| Crystal | Space group | System | Theory | Remark | Result |
|---|---|---|---|---|---|
| orthorhombic TiSi2 (titanium disilicide) | Fddd | freestanding (111) thin film (t = 1.24 nm), a the shortest and c the longest lattice parameter, 20-atomic-layer film, Si-terminated top and bottom by a cut 0.28 Å above the next Si layer, F coverage of 4.4 atoms/nm² as an ordered layer on the top face, temperature 300 K, transport direction [10-1] | RPBE on rescaled r2SCAN geometries | not checked against measurements | width-normalized ballistic conductance at ΔEF = -0.2 eV 6.22 G₀/nm; width-normalized ballistic conductance at ΔEF = -0.1 eV 6.06 G₀/nm; width-normalized ballistic conductance at ΔEF = +0.1 eV 5.81 G₀/nm; width-normalized ballistic conductance at ΔEF = +0.2 eV 5.73 G₀/nm |
| cubic TaN (tantalum nitride) | Fm-3m | freestanding (110) thin film (t = 1.87 nm), 12-atomic-layer film with current flowing along [001] at 300 K | PBEsol on rescaled r2SCAN geometries | not checked against measurements | width-normalized ballistic conductance at ΔEF = -0.2 eV 17.1 G₀/nm; width-normalized ballistic conductance at ΔEF = -0.1 eV 15.9 G₀/nm; width-normalized ballistic conductance at ΔEF = +0.1 eV 15.2 G₀/nm; width-normalized ballistic conductance at ΔEF = +0.2 eV 14.3 G₀/nm |
| tetragonal Os2Al3 | I4/mmm | freestanding (101) thin film (t = 3.09 nm), 51 atomic planes thick, aluminum outermost on each side, initially 0.59 Å from the aluminum plane beneath, conduction along [010] at 300 K | PBEsol + non-self-consistent spin-orbit coupling on rescaled r2SCAN geometries | not checked against measurements; functionals differ widely on its moments; run without spin, though it may be magnetic | ballistic conductance per unit width G/W 20.9 G₀/nm; conductance per unit cross-section in the ballistic limit 0.524 ×10¹⁵ S/m²; area-normalized ballistic conductance relative to bulk 0.927; conductivity relative to bulk at the same constant relaxation time 0.746 |
| cubic PtAl2 (platinum dialuminide) | Fm-3m | freestanding (110) thin film (t = 0.83 nm), 4-atomic-layer film with current flowing along [1-10] at 300 K | r2SCAN | not checked against measurements | ballistic conductance per unit width G/W 7.14 G₀/nm; conductance per unit cross-section in the ballistic limit 0.663 ×10¹⁵ S/m²; area-normalized ballistic conductance relative to bulk 0.745; conductivity relative to bulk at the same constant relaxation time 0.522 |
| cubic TaC (tantalum carbide) | Fm-3m | freestanding (100) thin film (t = 2.23 nm), 10-atomic-layer film with current flowing along [001] at 300 K | PBEsol on rescaled r2SCAN geometries | not checked against measurements | width-normalized ballistic conductance at ΔEF = -0.2 eV 23.9 G₀/nm; width-normalized ballistic conductance at ΔEF = -0.1 eV 24.6 G₀/nm; width-normalized ballistic conductance at ΔEF = +0.1 eV 27.0 G₀/nm; width-normalized ballistic conductance at ΔEF = +0.2 eV 31.1 G₀/nm |
| Ta2N | P-3m1 | free-standing 1.47 nm thick (0001) film, 9 atomic layers, both faces Ta-terminated and cut 1.26 Å above the next N layer, 300 K, current along [1-100] | RPBE on rescaled r2SCAN geometries | not checked against measurements | ballistic conductance per unit width G/W 9.14 G₀/nm; conductance per unit cross-section in the ballistic limit 0.478 ×10¹⁵ S/m²; area-normalized ballistic conductance relative to bulk 0.701; conductivity relative to bulk at the same constant relaxation time 0.522 |
| Nb | Im-3m | free-standing 1.17 nm thick (110) film, 5 atomic layers, with 6.4 F atoms/nm² adsorbed in an ordered layer on the top face, 300 K, current along [1-1-1] | PBEsol on rescaled r2SCAN geometries | not checked against measurements | ballistic conductance per unit width G/W 17.1 G₀/nm; conductance per unit cross-section in the ballistic limit 1.14 ×10¹⁵ S/m²; area-normalized ballistic conductance relative to bulk 0.595; conductivity relative to bulk at the same constant relaxation time 0.387; G_bal/G_bal,clean along the same crystal direction 0.823 |
| tetragonal Al3Zr (zirconium trialuminide) | I4/mmm | freestanding (110) thin film (t = 0.42 nm), D0_23, 3-layer slab, both surfaces Al-terminated, T = 300 K, transport along [1-1-1] | PBEsol + non-self-consistent spin-orbit coupling on rescaled r2SCAN geometries | not checked against measurements; partly reconstructed from the ideal cut; very sensitive to the Fermi level | width-normalized ballistic conductance at ΔEF = -0.2 eV 2.62 G₀/nm; width-normalized ballistic conductance at ΔEF = -0.1 eV 2.27 G₀/nm; width-normalized ballistic conductance at ΔEF = +0.1 eV 1.69 G₀/nm; width-normalized ballistic conductance at ΔEF = +0.2 eV 1.64 G₀/nm |